Calculated properties

Compound  Case  Method  Remark  Result
ZnSnO₃ (amorphous)  reaction Sn-O + NH3 → Sn-NH2 + H-O of one molecule with one Sn-O bond, arithmetic mean across 3 typical bonds  r²SCAN+rVV10  this method missed its lab check on reaction energies; a learned potential made the glass; the search is unsure in glasses with a metal; at some sites the attacked bond doesn't fully break; at some sites the energy may include a settling of the glass; at some sites it includes a lasting rearrangement of the glass  reaction energy (from the free gas and the empty glass, negative if favourable) 1.46 eV
fragmentation of adsorbed AlH₂(CH₃) into AlH₂ and CH₃ adspecies on Al-terminated Ni₂Al₃(101̄1)  -  optB88-vdW//rev-vdW-DF2  this method puts whole depositions too far uphill  reaction energy (each species adsorbed separately) -0.01 eV
N(CH₃)₂–H bond-breaking step HN(CH₃)₂* → N(CH₃)₂* + H* on Al-terminated D023-ZrAl₃(110)  -  optB88-vdW//rev-vdW-DF2  not checked against measurements  reaction energy (each species adsorbed separately) -0.70 eV
reaction Al(CH3)* → Al* + CH3* on Al/Ir-terminated IrAl(110) precovered with 9.8 Al per nm²  surface cell area 1.02 nm²  rev-vdW-DF2  this method puts whole depositions too far uphill; an adsorbed state may be short-lived; the search may have missed a lower arrangement of the layer  reaction energy (each species adsorbed separately) -0.22 eV
Si0.5Ge0.5(100)-(2×1), with one H on each dimer atom  etch step (*Si)GeF3 + HF(g) + H2O(g) → *SiH + GeF4(g) + H2O(g) (HF breaking the last Ge-Si back bond, with H2O as the proton's relay; once the site has reacted with 2 HF), at the Ge that starts bonded to F at 1.73, F at 1.75, F at 1.75 and Si at 2.39 Å, whose 2.39 Å bond breaks, 1.22 nm² cell  rev-vdW-DF2//r²SCAN+rVV10  not checked against measurements; may include the relief of strain in an etched pit; one random arrangement of the alloy  reaction energy (from the separated reactants to the separated products) 0.33 eV; reaction energy (from the separated reactants to the adsorbed products, before desorption) -0.47 eV; desorption energy of both gaseous products 0.79 eV
otherwise H-passivated Si(001)-(2 × 1) surface  reaction SnH3* + H* → SnH2* + H2(g) (elimination from an adsorbed fragment; the group's H leaves with the other site's H) at the two atoms of one dimer (Si-SnH3 and Si-H), 2.36 nm² supercell  RPBE//r²SCAN+rVV10  not checked against measurements; a state may be no true minimum; the path's product lies well above the lowest  reaction energy (to the adsorbed products, before desorption) 1.87 eV; desorption energy of the gaseous product 0.00 eV
the reaction Ti(NH2)CpCl3* → Ti(HCl)Cp(NH)Cl2* on N/Ti-terminated TiN(100)  -  r²SCAN+rVV10//rev-vdW-DF2  this method puts whole depositions too far uphill; a bond is so stretched that an adsorbate may be little more than its pieces  reaction energy (each species adsorbed separately) 2.04 eV
the reaction SiH3CH3* → SiH2CH3* + H* on Si-terminated Mo3Si(110) precovered with 3.7 N(CH3)2 per nm²  1.35 nm² cell  r²SCAN+rVV10//rev-vdW-DF2  not checked against measurements; the layer rearranges into a higher form than its reference, and a lower one may exist; the search may have missed a lower arrangement of the layer  reaction energy (each species adsorbed separately) -0.04 eV
Ta₃N₅ (amorphous)  reaction Ta-N + H2S → Ta-SH + H-N of one molecule with one Ta-N bond, attack on the Ta of an TaN6 unit at one 2.06 Å bond chosen for a low saddle point, leaving N shared by 3 Ta at 100° and 144° to that bond  PBE0-D3(BJ) on r²SCAN+rVV10 geometries  the same calculation in r2SCAN+rVV10 missed its lab check on reaction energies; a learned potential made the glass; other bonds change too; the search is unsure in glasses with a metal; the molecule falls apart with no barrier; includes a lasting rearrangement of the glass; the search may have missed a lower form  reaction energy (from the free gas and the empty glass, negative if favourable) -0.03 eV
borophosphosilicate glass (Si₂₈B₆P₄O₇₅, B:P:Si = 3:2:14)  reaction P-O + HBr → P-Br + H-O of one molecule with one P-O bond, single 1.58 Å P–O bond, a low-TS, low-product choice, attacked P linked to 4 O, leaving O linked to 1 P and 1 Si at an angle of 137° to the bond  PBE0-D3(BJ) on r²SCAN+rVV10 geometries  the same calculation in r2SCAN+rVV10 missed its lab check on reaction energies; the glass is a bond-switching model  reaction energy (from the free gas and the empty glass, negative if favourable) -0.11 eV
Pd(111) + 3.8 F nm⁻² (terrace)  etch step *PdF + *F → PdF2(g) (the Pd is an adatom, and takes F from the terrace), 1.05 nm² surface cell  rev-vdW-DF2//r²SCAN+rVV10  not checked against measurements; its electronic state is in doubt; the open-shell product is less sure  reaction energy (to the separated products) 2.08 eV; desorption energy of the gaseous product 2.94 eV; desorption energy of the gaseous product (from its lowest adsorbed form found) 2.99 eV
otherwise clean InAs(110)  reaction CH3* + H* → CH4(g) (recombinative desorption) at two bonded surface atoms (In-CH3 and As-H), 1.57 nm² cell  rev-vdW-DF2//r²SCAN+rVV10  not checked against measurements  reaction energy (to the separated products) -0.53 eV; reaction energy (to the adsorbed products, before desorption) -0.68 eV; desorption energy of the gaseous product 0.15 eV
reaction H2* + Br* → HBr* + H* on Si-terminated ZrSi2(021) (axes c < a < b)  -  RPBE//rev-vdW-DF2  not checked against measurements  reaction energy (each species adsorbed separately) 0.96 eV
*IrH(PF₃)₄ → *Ir(PF₃)₄ + *H on Ir(111) predosed with nitrogen to 3.7 atoms nm⁻²  surface cell area 1.61 nm²  rev-vdW-DF2  this method puts whole depositions too far uphill; an adsorbed state may be short-lived  reaction energy (each species adsorbed separately) -0.61 eV
reaction Hf(N(CH3)2)3(NH3)(Cp)* → Hf(N(CH3)2)3(Cp)* + NH3* on Hf/N-terminated HfN(100)  -  optB88-vdW//rev-vdW-DF2  this method puts whole depositions too far uphill  reaction energy (each species adsorbed separately) -0.50 eV
HfAl₂O₅ (amorphous)  reaction Hf-O + H2 → Hf-H + H-O of one molecule with one Hf-O bond, attack on the Hf of an HfO7 unit at one 1.93 Å bond chosen for a low saddle point, leaving O shared by 2 Hf with a bridging angle of 150°  PBE0-D3(BJ) on r²SCAN+rVV10 geometries  the same calculation in r2SCAN+rVV10 missed its lab check on reaction energies; a learned potential made the glass; the search is unsure in glasses with a metal; the attacked bond doesn't fully break  reaction energy (from the free gas and the empty glass, negative if favourable) 1.00 eV